Calculated properties

Formula  Symmetry  Case  Theory  Result
orthorhombic Fe3 La1 O6  Iba2  -  r²SCAN  atomic volume 12.1 A^3/atom
hexagonal Cu1 Fe1 Lu2 O5  P-6m2  -  r2SCAN+U  formation enthalpy -2.71 eV atom⁻¹
tetragonal Bi1 Hf4 W14  P4/mmm  spin polarization neglected  r²SCAN  atomic volume 18.5 A^3/atom
monoclinic N4 Ti2 Zn3  P21/c  -  r²SCAN  atomic volume 12.1 A^3/atom
cubic C8 Mn1 Ta7  Fm-3m  -  r²SCAN  atomic volume 11.0 A^3/atom
RbSr2AsI2  P3  -  r²SCAN  magnetic moment per atom 0.00 μB per atom
trigonal Al2 Fe1 Ta1  P3m1  -  r²SCAN  calculated density 8.27 g cm⁻³; formation energy with respect to competing phases 147 meV atom⁻¹; cohesive energy 5.14 eV atom⁻¹; DOS(E_F) 0.48 per eV per atom
orthorhombic Fe1 Mn3  Immm  -  r²SCAN  formation enthalpy 0.05 eV atom⁻¹